MS2 predicts that La5Ge3 (lanthanum germanide) in P6_3/mcm has a spin contribution to the La magnetic moment of 0.10 μB.